DFT results

[RPA@r²SCAN] MgCo2B2 (I4/mmm): formation energy = -0.21 eV per atom
[r²SCAN] monoclinic Na2YSbS4 (P2/m): hole effective mass mh* harmonically averaged over directions = 0.492 m₀
[HSE06] trigonal Hf2ZrNbN4 (P3m1): electronic density of states near the Fermi level (within about 0.2 eV) = 0.294 states/eV per atom
[rev-vdW-DF2] W2NbS3Se3 (Cm) (remark: doubtful: it includes the strain energy of another functional's geometry): formation energy = -0.86 eV per atom
[r²SCAN] orthorhombic Eu2Cu2In (Immm): atomic volume = 23.4 Å3/atom
[r²SCAN] Y5ScWO12 (P1): calculated Eg = 3.60 eV
[SCAN+rVV10] tetragonal Ga2At3 (I4_1/amd), (110) biaxial strain, ε = -1.5%: atomic volume = 35.2 Å3/atom
[r²SCAN] monoclinic Ba2ReH7 (Cm), (001) biaxial strain, ε = -0.8%: longest Re bond length in the first coordination shell = 1.789 angstrom, strain component in the direction normal to (001) = 0.583 %